Simulation summary

Q: What does DFT (r2SCAN) give for Ca2Zn5Ga3 in Ibam?
A: The bare conduction-electron plasma energy E$_p$ is 5.52 eV, the smallest principal value of unscreened ħω_p is 5.25 eV, the first (lowest) plasmon energy is 12.68 eV, the Q$_{LSP}$ (−ε′/ε″) at 633 nm is 0.34, the total solar absorptance of an opaque surface is 34 % and the VLT (10 nm film) is 27 %.

Task: estimate the r²SCAN+rVV10 result for FeAuTe$_4$ in C2/m.
Answer: calculated E$_g$^SOC 0.00 eV

Task: estimate the r²SCAN+rVV10 result for Ba$_5$SiSb$_2$ in Pnma.
Answer: m*$_h$,a 0.91 m0, hole effective mass along the b axis 0.98 m0 and hole effective mass along [001] 2.5 m0

Q: What does DFT (r2SCAN) give for Ir$_4$InB$_4$ in P4$_2$/n?
A: The L* is 74, the CIELAB a* is 0.00, the CIELAB b* (+ yellow, − blue) is 0.00 and the colour coordinate C* (CIELAB) is 0.00.

Q: What does DFT (r2SCAN) give for YZrPd$_6$ in P4/mmm?
A: The Y 4d partial density of states at the Fermi level per eV per Y atom is 0.22, the Zr 4d partial density of states at the Fermi level per eV per Zr atom is 0.37 and the Pd 4d partial density of states at the Fermi level per eV per Pd atom is 0.037.

Task: estimate the DFT (r2SCAN) result for Ru$_2$Pt$_3$ in R-3m.
Answer: free-carrier plasma frequency 7.57 eV, r.m.s. Fermi speed 5.65 ×10⁵ m/s, ρλ 5.21 ×10⁻¹⁶ Ω m², ħω_p,min 4.75 eV, ħω_p (max) 8.65 eV and resistivity scaling figure of merit ρλ for the best axis 4.07 ×10⁻¹⁶ Ω m²

Q: What does DFT (r2SCAN) give for Ca$_2$La$_2$Mg$_3$ in Cmmm?
A: The ΔH$_f$ is -0.05 eV atom⁻¹.

Q: What does DFT (r2SCAN) give for YCuAuGa2 in P4/nmm?
A: The per-atom electron population of the occupied Ga(4s) states is 1.2, the DOS-weighted average of E − E$_F$ over occupied Ga 4s states is -6.79 eV, the per-atom electron population of the occupied Ga(4p) states is 2.5 and the DOS-weighted average of E − E$_F$ over occupied Ga 4p states is -3.10 eV.

Q: What does hybrid DFT (HSE06) give for NaZnPOS3 in P1?
A: The calculated band-gap energy is 4.41 eV.

Task: estimate the r²SCAN shifted to the HSE06 gap result for NaInCr4S8 in F-43m.
Answer: absorption coefficient at 589 nm from direct transitions 1.1 per μm and ideal solar cell efficiency for a 0.5 μm thick absorber with direct absorption only 18.1 %

Task: estimate the DFT (r2SCAN) result for Sr$_3$Cu$_4$Zn$_2$ in C2/m.
Answer: ΔH$_f$ -0.10 eV atom⁻¹

Task: estimate the DFT (r2SCAN) result for Pd$_2$AsSe in P2$_1$/c.
Answer: electronic density of states at the Fermi level N(E$_F$) 0.46 per eV per atom